[r²SCAN] ZnO (P63mc), wurtzite, [0001] tension under constant 2 GPa hydrostatic tensile stress, other stress components relaxed, stress and strain relative to the hydrostatic state: interatomic distance of the most elongated Zn-O neighbor pair at 12.5% strain in tension = 2.105 Å, interatomic distance of the most elongated Zn-O neighbor pair at 15% strain in tension = 2.180 Å, interatomic distance of the most elongated Zn-O neighbor pair at 15.6% strain in tension = 2.212 Å, interatomic distance of the most elongated Zn-O neighbor pair at 16.2% strain in tension = 2.240 Å, interatomic distance of the most elongated Zn-O neighbor pair at 17.5% strain in tension = 2.593 Å